DFT results

Calculations on the reaction O-H* + MoF6 → O-MoF5* + HF at a full inhibitor layer of (dimethylamino)trimethylsilane (bound by SiMe3(NMe2) + H* → SiC3H9* + C2H7N; 2.7 per nm²), less one molecule per cell, on amorphous Al₂O₃ film surface with an areal OH density of 7.2/nm² (1.11 nm² cell) with optB88-vdW//r2SCAN+rVV10 (remark: not checked against measurements; one patch of a glass that a learned potential made; the slab has a lower form) yield a shift of the transition-state energy by the inhibitor (inhibited less uninhibited surface, each at its best site) of 0.25 eV. Calculations on the reaction Hf(NMe2)4 → Hf(NMe2)3* + NMe2* (Hf(NMe2)4 = tetrakis(dimethylamido)hafnium) at a full inhibitor layer of acetic acid (bound by AcOH + OH* → C2H3O2* + H2O; 4.1 per nm²), less one molecule per cell, on amorphous MoO3 with 4.1 OH per nm² (a model of molybdenum's native oxide) (1.46 nm² cell) with HSE06-D3(BJ)//r2SCAN+rVV10 (remark: not checked against measurements; a structure isn't fully relaxed; from a constrained structure, not a true saddle; one patch of a glass that a learned potential made; the reference layer relaxed to a lower form) yield a shift of the transition-state energy by the inhibitor (inhibited less uninhibited surface, each at its best site) of -0.56 eV.